Simulation summary

Within r²SCAN+rVV10, In$_{2}$TlNaI$_{8}$ (#119) is found to have a number of 5p electrons per iodine atom in filled states of 5.3 and an I 5p-band center vs. VBM (occupied states) of -1.13 eV.
Cs$_{4}$SeS (#123) was studied in r²SCAN+rVV10, where its ΔE$_{hull}$ equals 18 meV/atom, its cohesive energy of the solid equals 2.76 eV/atom and its theoretical density equals 3.86 g/cm³.
AlGa$_{2}$Ti$_{3}$ (#65) was studied in r²SCAN, where its number of 3p electrons per aluminum atom in filled states equals 2.3 and its occupied Al 3p band center relative to the Fermi level equals -3.23 eV.
CrIn$_{3}$F$_{6}$ (#128) was studied in r²SCAN+U, where its largest local spin moment inside an integration sphere equals 2.42 μ_B, its avg. spin splitting (VBM − 1 eV to VBM) equals 0.012 eV, its mean spin-splitting energy over the first 1 eV of the unoccupied bands equals 0.017 eV and its stabilization energy of the best altermagnetic state over the best competing magnetic state equals -0.4 meV per magnetic atom.
Zn$_{2}$Au$_{2}$Sr$_{3}$P$_{4}$ (#164) was studied in r²SCAN, where its principal component of the electric field gradient at the zinc site equals -1.52 ×10²¹ V/m², its zinc electric field gradient (EFG) asymmetry parameter equals 0.00, its size of the Zn NMR quadrupolar coupling C$_{Q}$ equals 4.48 MHz and its position of the highest-frequency peak in the zinc NQR spectrum equals 1.35 MHz.
Within r²SCAN, Ga$_{3}$LiCs$_{2}$F$_{12}$ (#166) is found to have an electron eff. mass (ab plane) of 0.55 m₀ and an effective mass of electrons along the crystallographic c axis of 0.60 m₀.
Within r²SCAN, the 119Sn Mössbauer spectrum of SnAu$_{6}$Sr$_{2}$Si (#59) is found to have an isomer shift at Sn nuclei (CaSnO$_{3}$ or SnO$_{2}$ standard) of 1.65 mm/s, a quadrupole splitting (QS) at the Sn site of 0.42 mm/s, a principal component of the electric field gradient at the tin site of -4.83 ×10²¹ V/m² and a tin electric field gradient (EFG) asymmetry parameter of 0.59.
Within r²SCAN, Y$_{2}$Ge$_{2}$O$_{7}$ (#12) is found to have a modulus of rigidity (G) of 50.0 GPa, a tensile modulus of 133 GPa, a Poisson's ratio (μ) of 0.33, a theoretical density of 4.66 g/cm³, a bulk modulus of 127 GPa and a universal anisotropic index of 1.3.
Within r²SCAN, Zn$_{2}$Ir$_{2}$BaB (#123) is found to have a volume of 17.6 Å³/atom.
NiAs-type MgSe (P63/mmc) was studied in r²SCAN shifted to the HSE06 gap, where its ordinary-ray index of refraction at a wavelength of 589 nm equals 2.55 and its real part of the refractive index for E ∥ c at 589 nm equals 2.56. Measurements on MgSe (phase not stated) find a refractive index of 2.44 (at 589 nm).
IrRh$_{4}$Ca$_{2}$B$_{4}$ (#69) was studied in r²SCAN, where its lightness in the CIE L*a*b* color space equals 76, its a* equals 3, its yellowness (b*) equals 4 and its chroma (C*$_{ab}$) equals 5.
Ta4GaAlB2 (P-6m2) was studied in r²SCAN, where its dip position in the reflection spectrum equals 440 nm and its reflectance at the dip equals 41 %.